crystal  symmetry  case  method  result
YScAl4N6  Cm, No. 8  under biaxial strain of -1.5% in the (001) plane  r2SCAN  lattice constant a 15.44 Å; lattice constant b 2.969 Å; lattice constant c 5.542 Å; density 4.473 g/cm³; mean distance to the nearest neighbour 2.023 Å; shortest distance from Sc to its first shell of neighbours 2.111 Å
SnMoTe4  P2/m  -  r2SCAN  lattice constant a 6.413 Å; lattice constant b 3.747 Å; lattice constant c 7.513 Å; density 6.686 g/cm³; mean distance to the nearest neighbour 2.769 Å; β of the conventional cell 94.11 °
YCd2  P6/mmm  +1.5% biaxial strain in the (11-20) plane  PBE  lattice constant a 4.976 Å; lattice constant c 3.551 Å; density 6.921 g/cm³; mean distance to the nearest neighbour 3.013 Å; shortest distance from Y to its first shell of neighbours 3.347 Å; longest distance from Y to its first shell of neighbours 3.551 Å
Ni4SiGe3  Pm, No. 6  under biaxial strain of +3% in the (010) plane  PBE  lattice constant a 5.515 Å; lattice constant b 3.283 Å; lattice constant c 5.974 Å; density 7.380 g/cm³; mean distance to the nearest neighbour 2.354 Å; shortest distance from Si to its first shell of neighbours 2.294 Å